boron interstitial in the subsurface region of tetragonal WSi2(112) (Si-terminated) (1.2 B atoms/nm², most stable site 2.15 to 4.3 Å deep) was studied in rev-vdW-DF2, where its vibrational wavenumber of B in the frozen host (lowest of its three modes) equals 449 cm-1, its frequency ν of the second stiffest of the three localized B modes with the host held fixed equals 540 cm-1 and its B vibrational frequency (highest of three modes, frozen lattice) equals 691 cm-1.
Within rev-vdW-DF2, the B in-diffusion saddle point at the (111)-oriented Mo surface (1.9 B atoms/nm², between its most stable site on the surface and that up to 2.15 Å deep) (remark: a whole plane shifted sideways, so it may depend on the slab's size) is found to have a frozen-host vibration frequency of the boron atom for the softer of its two modes transverse to the path of 640 cm-1 and a vibrational wavenumber of B in the frozen host (upper of two modes normal to the path) of 748 cm-1.
B adsorbed on Co/Si-terminated CoSi2(110) (1.2 B atoms/nm², most stable site) was studied in rev-vdW-DF2, where its vibrational wavenumber of B in the frozen host (lowest of its three modes) equals 468 cm-1, its frequency ν of the second stiffest of the three localized B modes with the host held fixed equals 500 cm-1 and its B vibrational frequency (highest of three modes, frozen lattice) equals 786 cm-1.
B at a subsurface interstitial site of the Al/Rh-terminated RhAl(110) surface (1.3 B atoms/nm², most stable site 2.15 to 4.3 Å deep) was studied in rev-vdW-DF2, where its vibrational wavenumber of B in the frozen host (lowest of its three modes) equals 540 cm-1, its frequency ν of the second stiffest of the three localized B modes with the host held fixed equals 558 cm-1 and its B vibrational frequency (highest of three modes, frozen lattice) equals 758 cm-1.